Relaxed structures from a DFT study of Zn on Hf's site near the interface of amorphous HfO2 on amorphous InGa3Zn2O8

They can include metastable forms and reference structures, such as a clean host or a free molecule. Learned potentials proposed many of the starting structures, and made any amorphous part.

A periodic cell (Ga60Hf79In20O320Zn41, charge -1, net moment 1 μB), relaxed in HSE06:
520
Lattice="11 11 0 -11 11 0 0 0 25.96" pbc="T T T"
O -4.762 8.406 0.018
O 6.178 8.453 0.044
O 8.305 12.507 0.006
Ga 0.895 15.736 0.099
Ga 0.869 4.858 0.161
O 0.703 1.36 0.412
Ga -9.206 9.351 0.549
Ga 1.724 9.504 0.48
O 0.711 12.431 0.511
O 4.478 5.79 0.706
O -6.742 10.992 0.666
O 4.203 11.025 0.652
O 4.506 16.735 0.72
O 3.318 8.508 0.832
O 0.481 19.078 0.839
O -0.728 5.868 0.935
O 0.383 8.209 0.897
O -7.568 8.454 0.893
O -0.739 16.811 0.913
Zn -6.237 12.895 0.983
Zn 4.742 12.868 0.974
In -1.19 13.444 1.131
In -1.196 2.473 1.158
O -3.28 9.98 1.275
O 7.757 9.961 1.268
O 1.805 5.537 1.639
Zn 7.31 11.851 1.628
O 1.83 16.469 1.581
O -3.829 5.846 1.712
Zn -3.682 11.864 1.679
O -3.831 16.852 1.683
Zn -3.946 7.98 1.779
Zn 7.05 7.97 1.767
In -1.212 9.784 1.833
In -1.196 20.795 1.82
Ga 4.463 9.806 2.026
O -9.941 10.356 1.951
O 1.077 10.409 1.999
Zn -5.321 15.597 2.033
Ga -6.509 9.773 2.087
O -4.795 13.631 2.132
O 6.21 13.632 2.135
Zn 5.692 15.564 2.061
Ga 0.502 6.808 2.247
Ga -9.57 12.281 2.161
Ga 1.452 12.319 2.224
O -7.832 13.033 2.205
Ga 0.528 17.723 2.207
O 3.188 13.062 2.258
O -2.013 18.769 2.333
O 0.614 3.037 2.416
In 3.453 6.784 2.384
O -2.04 7.774 2.373
In 3.471 17.756 2.415
O 9.393 11.846 2.484
O -1.648 11.853 2.473
O 0.607 14.053 2.473
O -2.094 14.737 2.537
Ga -2.104 16.623 2.497
O -2.059 3.76 2.602
Ga -2.116 5.651 2.55
Zn 2.607 3.854 2.703
Zn 2.603 14.868 2.722
O 5.176 8.095 2.817
O -5.791 8.075 2.853
O 5.802 11.061 2.937
O -5.226 11.05 2.973
O 1.738 7.843 3.14
O 1.736 18.805 3.111
O 4.211 4.932 3.346
O 4.223 15.938 3.373
O -0.401 5.827 3.542
O -7.656 10.15 3.483
O 3.387 10.171 3.495
O -0.399 16.815 3.529
Zn -3.468 13.917 3.583
Zn 7.536 13.891 3.589
Ga -9.487 9.612 3.717
Ga 1.567 9.648 3.717
Zn -6.944 12.002 3.709
Zn 4.11 12.018 3.72
Ga 0.14 4.094 3.889
Ga 0.155 15.103 3.934
O -0.747 9.638 3.985
O -0.688 20.607 3.97
O -9.82 11.743 4.084
O 1.175 11.759 4.128
O -2.801 6.05 4.329
O -2.798 17.022 4.285
Ga 6.755 10.635 4.424
In -1.985 7.973 4.513
Ga -4.263 10.646 4.463
In -0.917 11.783 4.502
In 10.095 11.778 4.497
In -1.959 18.936 4.47
O 1.884 4.299 4.568
O 7.074 8.864 4.636
O 1.894 15.326 4.602
Ga -5.592 7.864 4.712
Ga 5.402 7.876 4.675
O -3.945 8.879 4.699
O 3.482 6.915 4.884
O 8.036 11.931 4.941
O 3.489 17.927 4.895
O -0.733 2.957 5.041
O -2.973 11.934 4.958
Ga 3.455 5.073 5.14
O -0.763 13.971 5.054
O -4.391 14.561 5.094
O 6.616 14.56 5.098
Ga 3.472 16.084 5.167
O 3.702 12.949 5.303
O -7.314 12.952 5.284
Ga -3.784 16.195 5.542
Ga -3.782 5.188 5.565
O 1.603 9.291 5.574
O 1.598 20.275 5.576
O -5.106 6.431 5.722
O 5.906 6.451 5.691
O 5.871 11.215 5.94
O -5.143 11.233 5.973
In -9.098 12.248 6.015
In 1.913 12.26 6.035
Ga 2.756 8.027 6.129
Ga 2.759 19.031 6.147
Zn -5.934 13.911 6.161
Zn 5.075 13.916 6.173
O 4.567 8.692 6.335
O -6.433 8.691 6.363
O -1.291 18.894 6.441
O -1.283 7.906 6.467
O -0.198 0.317 6.557
O -0.206 11.325 6.575
Zn 0.007 9.326 6.676
Ga 7.433 12.074 6.741
Zn -0.006 20.314 6.669
Ga -0.546 3.395 6.803
O 4.075 4.541 6.819
Ga -3.567 12.092 6.76
Ga -0.56 14.394 6.818
O 4.083 15.539 6.84
Ga -6.267 10.38 7.114
Ga 4.738 10.38 7.087
O 1.054 2.631 7.322
O -0.457 5.142 7.291
O -3.055 5.182 7.286
O 1.048 13.641 7.331
O -0.468 16.141 7.304
O -3.065 16.189 7.269
Zn -5.346 7.233 7.417
Zn 5.655 7.237 7.391
O -7.985 10.995 7.383
O 3.025 10.998 7.389
O -1.901 2.327 7.58
Ga -1.874 6.604 7.62
O -4.685 13.318 7.571
O -1.917 13.328 7.59
O 6.327 13.302 7.566
Ga -1.884 17.61 7.613
O 2.047 7.427 7.711
O 2.045 18.419 7.719
O -2.711 10.764 7.8
O 8.302 10.757 7.783
O -3.604 7.641 8.237
O 7.393 7.646 8.23
Ga -1.103 11.648 8.2
Ga 9.906 11.647 8.191
Zn 0.929 5.894 8.272
Zn 0.923 16.89 8.282
O -5.234 10.393 8.617
O 5.775 10.4 8.587
In -3.307 3.591 8.676
O 0.418 9.793 8.667
In -3.319 14.609 8.674
O 0.403 20.796 8.657
Ga 4.212 4.672 8.752
Ga 7.438 9.415 8.846
Ga 4.219 15.666 8.772
O -6.455 6.651 8.898
O 4.546 6.661 8.876
Ga -3.558 9.41 8.855
Ga -8.808 10.332 8.897
Ga 2.203 10.337 8.903
Zn 1.782 2.651 9.023
Zn 1.781 13.66 9.033
O -0.8 6.886 9.214
Zn -5.532 12.546 9.185
Zn 5.479 12.518 9.176
O -7.228 13.883 9.151
O 3.776 13.875 9.157
O -0.81 17.896 9.21
Ga 2.853 7.389 9.445
Ga 2.849 18.384 9.454
O 2.374 5.463 9.594
O -7.551 9.173 9.584
O 3.454 9.175 9.595
O -4.992 15.64 9.553
O 6.021 15.63 9.561
O 2.366 16.461 9.605
Ga -0.271 8.681 10.01
O -9.048 11.771 9.971
O 1.957 11.778 9.976
O -1.099 11.985 10.033
O 9.904 11.984 10.027
Ga -0.283 19.685 10.006
O -2.047 9.311 10.124
O 8.94 9.32 10.121
O 7.179 13.049 10.094
O -3.827 13.063 10.097
In -4.67 6.637 10.186
In 6.318 6.646 10.177
O -2.13 4.151 10.446
O -2.14 15.162 10.441
O -4.572 8.831 10.48
O 6.419 8.838 10.475
O 1.34 7.819 10.604
O 1.332 18.826 10.602
Ga -1.443 5.859 10.68
Ga -6.134 9.89 10.661
Ga 4.859 9.881 10.686
Ga -1.45 16.866 10.677
O 1.134 3.145 10.764
O -6.177 11.71 10.773
O 4.832 11.699 10.773
O 1.116 14.151 10.766
Ga -2.693 11.945 11.012
Ga 8.313 11.934 11.013
Zn -10.519 11.439 11.13
Zn 0.483 11.447 11.132
O -2.851 6.85 11.171
In -7.691 12.999 11.207
In 3.324 12.995 11.206
O -2.861 17.857 11.162
Ga 1.848 4.81 11.398
Ga 1.839 15.806 11.41
Zn -3.749 14.485 11.568
Zn 7.253 14.473 11.566
O 3.533 4.018 11.704
O -0.02 5.318 11.691
Ga -3.044 8.809 11.673
Ga 7.948 8.806 11.671
O 3.529 15.015 11.7
O -0.035 16.325 11.698
O 0.083 20.595 11.849
O -5.901 6.663 11.867
O 5.097 6.668 11.866
O 0.099 9.599 11.852
In -0.707 3.141 12.04
In -0.712 14.148 12.047
O -3.303 10.691 12.202
O 7.697 10.684 12.207
O -6.473 9.373 12.375
O 4.529 9.372 12.399
Ga 4.731 5.056 12.532
Ga 1.14 8.032 12.494
O -2.624 13.105 12.5
O 8.376 13.096 12.5
Ga 4.731 16.05 12.527
Ga 1.131 19.032 12.491
O 0 1.285 12.817
O 2.111 6.316 12.823
O 0.005 12.293 12.822
O 2.104 17.318 12.819
O -8.176 11.95 12.926
O 2.831 11.955 12.928
O -4.773 15.112 12.983
O 6.219 15.094 12.976
Zn 5.7 8.05 13.195
Zn -5.302 8.058 13.178
O 1.274 3.71 13.349
O 1.279 14.724 13.344
O -0.402 7.402 13.405
O -3.396 8.247 13.358
O 7.605 8.241 13.36
O -0.407 18.408 13.416
Zn -0.598 10.418 13.467
Zn 10.389 10.412 13.466
Zn -7.54 10.217 13.619
Zn 3.458 10.224 13.635
O -1.292 4.198 13.809
O -1.29 15.195 13.826
Hf 0.256 5.516 13.871
Hf 0.248 16.522 13.879
O 2.111 19.614 14.047
Hf 1.572 1.932 14.109
O 2.114 8.612 14.056
Hf -3.576 11.798 14.09
Hf 7.422 11.791 14.092
Hf 1.58 12.946 14.107
O 4.305 5.242 14.377
O 4.299 16.24 14.37
Zn -2.074 7.464 14.522
Zn -2.079 18.468 14.536
Hf 3.182 6.922 14.715
O -2.062 10.681 14.722
O 8.932 10.674 14.73
O -5.261 13.021 14.719
O 5.739 13.01 14.719
Hf 3.18 17.923 14.703
O -6.079 7.938 14.955
O 4.927 7.93 14.974
Hf 5.727 15.002 15.048
O -10.469 10.779 15.061
O 0.544 10.787 15.062
Hf -5.262 15.011 15.055
O -4.869 10.612 15.263
O 6.137 10.606 15.281
O -2.517 13.127 15.336
O 8.484 13.122 15.335
O 1.661 5.678 15.366
O 1.659 16.686 15.365
O -7.7 10.578 15.517
O 3.305 10.579 15.533
O -7.962 13.438 15.501
O 3.045 13.441 15.503
O -3.68 5.041 15.588
O -0.923 5.939 15.612
O -3.671 16.043 15.61
O -0.924 16.94 15.625
O 0.415 2.172 15.767
Hf -1.869 4.082 15.806
O 0.421 13.187 15.763
Hf -1.861 15.079 15.828
O -3.043 7.887 16.145
Hf -1.044 11.844 16.104
Hf 9.946 11.836 16.113
Hf -6.394 11.976 16.113
Hf 4.616 11.974 16.128
Hf -9.421 9.448 16.152
Hf 1.579 9.446 16.158
O -3.043 18.885 16.162
Hf -4.836 8.849 16.421
Hf 6.163 8.846 16.443
O 2.711 7.671 16.602
O 2.714 18.678 16.592
O -0.002 8.101 16.704
O -0.001 19.103 16.716
O -5.593 14.942 17.041
O 5.408 14.928 17.03
O -0.047 4.103 17.052
Hf 0.674 6.191 17.08
O -0.039 15.107 17.067
Hf 0.68 17.193 17.087
Hf 1.828 2.978 17.155
Hf 1.838 13.976 17.16
O -5.517 7.176 17.538
O -0.896 10.377 17.494
O 10.092 10.371 17.508
O 5.484 7.178 17.568
O -5.054 12.197 17.61
O 5.969 12.201 17.62
O -2.56 4.264 17.715
Hf -1.869 8.486 17.736
O -2.556 15.271 17.739
Hf -4.156 5.61 17.798
Hf -4.157 16.608 17.823
Hf -1.868 19.475 17.755
O -1.474 1.821 17.887
O -6.061 9.701 17.906
O -3.517 9.68 17.892
O 4.935 9.711 17.922
O 7.48 9.664 17.922
O -8.84 10.086 17.887
O 2.167 10.058 17.9
O -1.459 12.837 17.871
O -7.503 12.865 17.886
O 3.511 12.858 17.884
O 2.169 4.821 18.006
O 2.181 15.826 18.001
Hf -7.319 8.075 18.433
Hf 3.667 8.083 18.455
O 1.052 1.763 18.555
O 1.073 12.748 18.552
O -2.768 6.834 18.67
O -2.766 17.831 18.701
Hf -5.729 13.817 18.806
Hf 5.282 13.828 18.813
Hf -0.945 3.637 18.904
O -0.255 5.749 18.903
Hf -0.937 14.647 18.92
O -0.252 16.758 18.916
O 1.649 7.506 18.994
O 1.656 18.503 18.985
Hf -4.596 10.921 19.209
Hf 6.4 10.928 19.22
Hf -0.928 11.421 19.246
Hf 10.068 11.409 19.258
Hf -8.327 11.488 19.317
Hf 2.694 11.471 19.32
O -4.912 15.731 19.439
O 6.069 15.759 19.411
O -0.878 8.411 19.531
O -0.87 19.414 19.554
O 3.826 6.436 19.673
O 3.839 17.447 19.657
O -4.09 13.079 19.799
O 6.918 13.096 19.818
Hf 1.768 5.616 19.917
Hf 1.783 16.611 19.916
O -6.374 11.921 19.978
O 4.645 11.934 19.966
O -7.738 9.412 20.087
O 3.262 9.415 20.108
O -2.64 10.795 20.1
O 8.353 10.789 20.124
O -10.222 10.77 20.164
O 0.773 10.777 20.167
O 0.728 3.881 20.313
O -2.139 4.513 20.274
O 0.751 14.882 20.295
O -2.119 15.521 20.32
Hf -1.556 6.491 20.441
O -1.107 13.076 20.431
O -6.809 14.423 20.443
O 4.182 14.448 20.433
O -1.125 2.065 20.456
Hf 0.927 8.767 20.523
Hf -1.539 17.497 20.471
Hf 0.961 19.759 20.52
O -4.867 9.734 20.903
O 6.104 9.762 20.95
O 2.408 12.547 21.131
O -8.635 12.588 21.133
Hf 4.721 5.301 21.187
Hf 4.743 16.331 21.166
O 0.39 6.765 21.257
O -2.953 7.671 21.319
Hf -3.435 14.268 21.279
Hf 7.606 14.255 21.308
O 0.41 17.765 21.27
O -2.945 18.673 21.342
Hf 0.565 2.275 21.535
Hf 0.602 13.244 21.506
O 2.641 5.572 21.738
O 2.668 16.589 21.732
Hf -2.897 9.623 21.793
Hf 8.098 9.616 21.808
Hf -6.623 9.046 21.86
Hf 4.339 8.968 21.917
O -0.739 9.431 21.91
O -0.7 20.444 21.922
O -4.365 4.916 21.963
O -5.726 7.178 22.004
O 5.257 7.165 22.011
Hf -6.796 13.007 22.019
Hf 4.223 13.06 22.03
O -4.375 15.924 21.988
O 2.262 8.405 22.128
O 2.285 19.418 22.134
O 4.517 10.997 22.409
O -1.874 5.717 22.502
O -6.751 10.961 22.53
O -4.79 13.165 22.515
O 6.244 13.186 22.538
O -1.865 16.742 22.584
O -2.266 2.781 22.928
O -2.304 13.756 22.877
O -6.767 14.978 22.912
O 4.242 14.985 22.908
Hf -3.778 6.679 22.952
Hf -3.776 17.681 22.987
O 0.508 3.467 23.119
Hf 1.59 6.739 23.062
O 0.581 14.403 23.099
Hf 1.634 17.742 23.068
O 0.433 0.934 23.245
O 0.314 11.938 23.155
O -3.895 8.724 23.438
O 7.049 8.741 23.41
O -2.384 10.742 23.466
O 8.711 10.67 23.487
Hf -0.291 21.12 23.738
Hf -1.311 4.346 23.839
Hf -0.356 10.126 23.757
Hf -1.243 15.237 23.775
O 3.251 12.533 23.895
O 0.322 8.172 23.964
O -6.753 8.918 24.008
O 4.169 9.03 23.985
O -7.827 12.697 24.021
O 0.358 19.168 23.967
O 3.073 6.38 24.381
Hf 7.134 13.241 24.45
Hf -3.897 13.255 24.419
O 3.079 17.33 24.422
O 0.287 5.782 24.505
O -5.22 5.98 24.459
O 5.758 6.038 24.463
O 0.304 16.744 24.488
Hf -7.071 10.855 24.563
Zn 4.319 10.931 24.626
Hf 1.287 2.182 24.679
O -2.584 6.743 24.748
O -4.928 11.342 24.725
Hf 1.381 12.873 24.661
Hf 4.153 4.547 24.793
O 6.303 11.346 24.801
Hf 4.126 15.466 24.796
O -2.65 17.92 24.816
O -9.088 10.283 24.949
O 1.401 10.475 24.939
O -2.979 15.059 24.892
O -2.98 4.045 24.958
Hf 7.539 9.83 25.114
Hf -3.53 9.923 25.103
Hf -6.387 7.451 25.338
Hf 4.537 7.584 25.297
Hf -0.828 7.368 25.397
O 5.426 14.017 25.409
O -5.575 14.055 25.416
O 2.35 14.676 25.408
Hf -0.801 18.321 25.384
O -0.313 3.498 25.53
O 2.343 3.84 25.455
O -1.46 9.402 25.456
O -0.34 14.431 25.482
O -1.331 20.431 25.5
Zn -3.78 5.553 25.801
Zn -3.768 16.567 25.767
O -2.774 12.421 25.901
